First-principles data

Compound & Space group & Method & Remark & Result & experiment \\
\hline
trigonal GaInNAs & #156 & optB88-vdW & doubtful & elastic tensor component C44 23.22 GPa; Hill-averaged Poisson ratio 0.327; longitudinal acoustic velocity (polycrystalline average) 4.219 km s⁻¹; transverse elastic wave velocity in the polycrystal 2.141 km s⁻¹; Debye temperature from elastic wave velocities 262.9 K & - \\
cubic HgPd3 & #221 & PBEsol & - & elastic tensor component C44 64.79 GPa; Hill-averaged Poisson ratio 0.392; longitudinal acoustic velocity (polycrystalline average) 4.090 km s⁻¹; transverse elastic wave velocity in the polycrystal 1.727 km s⁻¹; Debye temperature from elastic wave velocities 232.1 K & - \\
rhombohedral NbTi2Hf2N5 & #160 & PET-OMat-S (machine-learned potential) & - & elastic tensor component C44 173.9 GPa; Hill-averaged Poisson ratio 0.277; longitudinal acoustic velocity (polycrystalline average) 6.890 km s⁻¹; transverse elastic wave velocity in the polycrystal 3.824 km s⁻¹; Debye temperature from elastic wave velocities 575.0 K & - \\
tetragonal Co6FeMn & #123 & PET-OMat-S (machine-learned potential) & - & elastic tensor component C44 127.3 GPa; Hill-averaged Poisson ratio 0.152; longitudinal acoustic velocity (polycrystalline average) 4.806 km s⁻¹; transverse elastic wave velocity in the polycrystal 3.079 km s⁻¹; Debye temperature from elastic wave velocities 453.4 K & - \\
hcp Rb & P63/mmc & MACE-MPA-0 (machine-learned potential) & - & elastic tensor component C44 0.72 GPa & - \\
cubic Pd & #225 & optB86b-vdW & - & elastic tensor component C44 70.94 GPa & C44 = 71.6 GPa (single crystal, 298 K) \\
trigonal Ga3InTeSe3 & #156 & MACE-MPA-0+D3(BJ) (machine-learned potential) & - & elastic tensor component C44 11.41 GPa & - \\
wurtzite ZnSe & #186 & SevenNet-0 (machine-learned potential) & - & elastic tensor component C44 19.77 GPa & - \\